1. uncovered Al(111) surface, etch step SF6(g) → 3 F (each on 1 Al) + SF3 (near the surface, with no covalent bond to it), where the SF3 is held as a cation (SF6 breaking its S-F bond), cell area 1.10 nm²: r²SCAN+rVV10 (remark: a structure isn't fully relaxed) F-S distance at the transition state (a bond that the reaction breaks) 1.77 Å, lower bound on the transition state's imaginary frequency 403 cm-1
2. uncovered Re(0001) surface, etch step SF6(g) → 3 F (each on 1 Re) + SF3 (near the surface, with no covalent bond to it), where the SF3 is held as a cation (SF6 breaking its S-F bond), cell area 1.05 nm²: r²SCAN+rVV10 F-S distance at the transition state (a bond that the reaction breaks) 1.69 Å, lower bound on the transition state's imaginary frequency 362 cm-1
3. bare Si(100) slab with p(2×2) buckled dimer rows, etch step SF6(g) → 3 F (each on 1 Si) + SF3 (on 1 Si) (SF6 breaking its S-F bond), cell area 1.18 nm²: r²SCAN+rVV10 F-S distance at the transition state (a bond that the reaction breaks) 1.85 Å, lower bound on the transition state's imaginary frequency 425 cm-1